Simulation summary

Cs2CdMgI2Br4 (I4/mmm, tetragonal) was studied in r2SCAN (remark: without LO-TO splitting), where its highest zone-center phonon frequency equals 214 cm-1.

ZrTi3N2 (Imma, orthorhombic) was studied in MACE-MPA-0 (machine-learned potential), where its formation energy equals -1.26 eV/atom.

SnPb3SeTe3 (R3m, rhombohedral) was studied in PBE0-1/3, where its calculated band gap equals 1.45 eV.

Within HSE06, CdHgZn5Te7 (R3m, rhombohedral) is found to have a mean electron effective mass of 0.10 m_e.

Pb4CdS3Se2 (I4mm) (+2.25% biaxial strain in the (110) plane) was studied in HISS, where its lowest optical phonon at the zone centre (negative if imaginary) equals -79.41 cm⁻¹.

Within HSE06+D3(BJ), ThSe2Cl2 (C2/m) (-1.5% biaxial strain in the (001) plane) (remark: without LO-TO splitting) is found to have a highest zone-center phonon frequency of 303 cm-1.

In2C3N6 (C2/m) was studied in B3LYP, where its calculated band gap equals 2.77 eV.

LaNiGe (I41md) was studied in r2SCAN+rVV10, where its density of states within about 0.2 eV of the Fermi level equals 0.713 states/eV per atom.

Within PBEsol, Pt6AuBi (Fm-3m, cubic) is found to have a lowest optical phonon at the zone centre (negative if imaginary) of 55.28 cm⁻¹.

MgCdSi2S6 (R3) was studied in mBEEF, where its mean electron effective mass equals 0.57 m_e.

Within LDA, AuGeAs2 (C2/m) (+1% biaxial strain in the (100) plane) is found to have a density of states within about 0.2 eV of the Fermi level of 0.329 states/eV per atom and a mean Fermi velocity of 8.791 10⁵ m/s.

Within AK13, CSi7 (Pmm2, orthorhombic) (remark: doubtful: the gap is so narrow that the bands may be crossed or inverted) is found to have a calculated smallest direct gap of 0.142 eV.

IrAl4 (R-3m) was studied in optPBE-vdW, where its volume equals 15.9 Å³/atom.

Ti8Si5C (I-4, tetragonal) was studied in r2SCAN, where its formation energy equals -0.64 eV/atom.

OsPdAs (F-43m, cubic) was studied in r2SCAN-L, where its density of states within about 0.2 eV of the Fermi level equals 0.448 states/eV per atom and its mean Fermi velocity equals 6.954 10⁵ m/s.

Gd2Si2O7 (C2/m, monoclinic) was studied in PBEsol+SOC, where its net magnetic moment equals 1.26 μB/atom.

Mg2SSe (I-42d, tetragonal) was studied in MN15, where its calculated smallest direct gap equals 5.169 eV.

Within PBEsol, Cd2Zn3S3Se2 (Imm2, orthorhombic) is found to have a bulk modulus of 66 GPa.

Within WC, SrLaAgAl (F-43m) (on the lattice of SrLaAgSn) is found to have a density of states within about 0.2 eV of the Fermi level of 0.771 states/eV per atom and a mean Fermi velocity of 3.841 10⁵ m/s.

Measurements on unstrained AgInS2 (tetragonal chalcopyrite, I-42d) find a band gap of 1.87 eV. chalcopyrite AgInS2 (I-42d, tetragonal) ([100], [001] shear strain component = +3%) was studied in HSE06, where its calculated smallest direct gap equals 1.513 eV, its energy relative to the unstrained cell equals 1.707 meV/atom and its shear stress equals 0.732 GPa.

Within r2SCAN, TiTaNbC3 (P-3m1, trigonal) is found to have a calculated band gap of 0.00 eV.

Within r2SCAN, Si4Ge3Sn (Cm, monoclinic) (-3% equibiaxial strain in (001)) is found to have a density of states within about 0.2 eV of the Fermi level of 0.024 states/eV per atom, an energy relative to the unstrained cell of 19.12 meV/atom and a mean in-plane stress, positive in tension of -4.507 GPa.

Mg2GeSe4 (I-42m) was studied in PET-OMat-S (machine-learned potential), where its bulk modulus equals 26 GPa.

SnC6Si (P3m1, trigonal) was studied in r2SCAN (remark: without LO-TO splitting), where its highest zone-center phonon frequency equals 1186 cm-1.